Simulation summary

Q: What does HSE06 + spin-orbit coupling give for 2H-NbLiS2?
A: The undoped carriers of each sign (600 K) is 1.3e+15 per cm³ and the undoped carriers of each sign (900 K) is 1e+17 per cm³.

Q: What does r2SCAN + spin-orbit coupling give for InTeS [P21/c] (remark: The undoped crystal's own electrons and holes change the coefficient by 10 μV/K or more up to 10¹⁹ per cm³ at 300 K, up to 10²⁰ at 600 K and up to 10²⁰ at 900 K, and the second set's often at heavier doping and lower temperature too. Those values hang on the gap, and on giving electrons and holes the same relaxation time. r2SCAN usually makes a gap too narrow. HSE06 gives these bands a gap of 0.46 eV)?
A: The undoped carriers of each sign (300 K) is 2.5e+18 per cm³, the undoped carriers of each sign (600 K) is 2.2e+19 per cm³ and the undoped carriers of each sign (900 K) is 5.7e+19 per cm³.

Q: What does r2SCAN + spin-orbit coupling give for AgAlGeTe4 [I-4] (remark: The undoped crystal's own electrons and holes change the coefficient by 10 μV/K or more up to 10¹⁸ per cm³ at 600 K and up to 10¹⁹ at 900 K, and the second set's often at heavier doping and lower temperature too. Those values hang on the gap, and on giving electrons and holes the same relaxation time. r2SCAN usually makes a gap too narrow. HSE06 gives these bands a gap of 0.88 eV)?
A: The undoped carriers of each sign (300 K) is 4.2e+14 per cm³, the undoped carriers of each sign (600 K) is 1.9e+17 per cm³ and the undoped carriers of each sign (900 K) is 2.3e+18 per cm³.

Task: estimate the r2SCAN + spin-orbit coupling result for ordered Mg0.5Hg0.5Se0.5S0.5 [R3m, rhombohedral] (remark: The undoped crystal's own electrons and holes change the coefficient by 10 μV/K or more up to 10¹⁸ per cm³ at 900 K, and the second set's often at heavier doping and lower temperature too. Those values hang on the gap, and on giving electrons and holes the same relaxation time. r2SCAN usually makes a gap too narrow. HSE06 gives these bands a gap of 1.12 eV).
Answer: undoped carriers of each sign (600 K) 1.7e+16 per cm³ and undoped carriers of each sign (900 K) 3.4e+17 per cm³

Task: estimate the r2SCAN + spin-orbit coupling result for CdBiSe2I [C2/m, monoclinic] (remark: The undoped crystal's own electrons and holes change the coefficient by 10 μV/K or more up to 10¹⁸ per cm³ at 900 K, and the second set's often at heavier doping and lower temperature too. Those values hang on the gap, and on giving electrons and holes the same relaxation time. r2SCAN usually makes a gap too narrow. HSE06 gives these bands a gap of 1.58 eV).
Answer: undoped carriers of each sign (600 K) 7.4e+14 per cm³ and undoped carriers of each sign (900 K) 1e+17 per cm³

Q: What does HSE06 + spin-orbit coupling give for ordered CdSnSb0.5As1.5 [C2, monoclinic]?
A: The undoped carriers of each sign (300 K) is 6.5e+16 per cm³, the undoped carriers of each sign (600 K) is 6.7e+17 per cm³ and the undoped carriers of each sign (900 K) is 2.3e+18 per cm³.

Q: What does HSE06 + spin-orbit coupling give for Zr3Ni3Sb4 (zirconium nickel antimonide) [I-43d, cubic]?
A: The undoped carriers of each sign (300 K) is 9.5e+14 per cm³, the undoped carriers of each sign (600 K) is 6.1e+17 per cm³ and the undoped carriers of each sign (900 K) is 7.1e+18 per cm³.

Q: What does r2SCAN + spin-orbit coupling give for YPS [Pnma, orthorhombic] (remark: The undoped crystal's own electrons and holes change the coefficient by 10 μV/K or more up to 10¹⁹ per cm³ at 600 K and up to 10²⁰ at 900 K, and the second set's often at heavier doping and lower temperature too. Those values, of which some even have their sign reversed, hang on the gap, and on giving electrons and holes the same relaxation time. r2SCAN usually makes a gap too narrow. HSE06 gives these bands a gap of 0.89 eV)?
A: The undoped carriers of each sign (300 K) is 2.1e+15 per cm³, the undoped carriers of each sign (600 K) is 9.4e+17 per cm³ and the undoped carriers of each sign (900 K) is 9e+18 per cm³.

Q: What does r2SCAN + spin-orbit coupling give for ordered HfSe1.5S1.5 [Pm, monoclinic] (remark: The undoped crystal's own electrons and holes change the coefficient by 10 μV/K or more up to 10¹⁸ per cm³ at 600 K and up to 10¹⁹ at 900 K, and the second set's often at heavier doping and lower temperature too. Those values hang on the gap, and on giving electrons and holes the same relaxation time. r2SCAN usually makes a gap too narrow. HSE06 gives these bands a gap of 1.21 eV)?
A: The undoped carriers of each sign (600 K) is 7.7e+16 per cm³ and the undoped carriers of each sign (900 K) is 1.7e+18 per cm³.

Task: estimate the HSE06 + spin-orbit coupling result for CuGa2AsTe2 [I-4m2].
Answer: undoped carriers of each sign (600 K) 4.9e+15 per cm³ and undoped carriers of each sign (900 K) 1.8e+17 per cm³

Q: What does HSE06 + spin-orbit coupling give for chalcopyrite zinc tin arsenide?
A: The undoped carriers of each sign (600 K) is 6e+15 per cm³ and the undoped carriers of each sign (900 K) is 1.3e+17 per cm³.

Q: What does r2SCAN + spin-orbit coupling give for ordered Cd0.5Zn0.5Se0.5S0.5 [R3m, rhombohedral] (remark: The undoped crystal's own electrons and holes change the coefficient by 10 μV/K or more up to 10¹⁸ per cm³ at 900 K, and the second set's often at heavier doping and lower temperature too. Those values hang on the gap, and on giving electrons and holes the same relaxation time. r2SCAN usually makes a gap too narrow. HSE06 gives these bands a gap of 1.49 eV)?
A: The undoped carriers of each sign (600 K) is 1e+15 per cm³ and the undoped carriers of each sign (900 K) is 5.5e+16 per cm³.

Q: What does r2SCAN + spin-orbit coupling give for IrF3 [R-3c] (remark: The undoped crystal's own electrons and holes change the coefficient by 10 μV/K or more up to 10¹⁸ per cm³ at 900 K, and the second set's often at heavier doping and lower temperature too. Those values hang on the gap, and on giving electrons and holes the same relaxation time. r2SCAN usually makes a gap too narrow. HSE06 gives these bands a gap of 3.11 eV)?
A: The undoped carriers of each sign (900 K) is 1.2e+17 per cm³.

Task: estimate the HSE06 + spin-orbit coupling result for BiLaO2Te [I4mm, tetragonal].
Answer: undoped carriers of each sign (600 K) 4.7e+15 per cm³ and undoped carriers of each sign (900 K) 2.7e+17 per cm³

Q: What does HSE06 + spin-orbit coupling give for Na2AuBi intermetallic [Cmcm, orthorhombic]?
A: The undoped carriers of each sign (300 K) is 7.9e+15 per cm³, the undoped carriers of each sign (600 K) is 1.1e+18 per cm³ and the undoped carriers of each sign (900 K) is 7.7e+18 per cm³.

Q: What does r2SCAN + spin-orbit coupling give for LaSeF (lanthanum fluoride selenide) [P-6m2, hexagonal]?
A: The undoped carriers of each sign (900 K) is 2.8e+15 per cm³.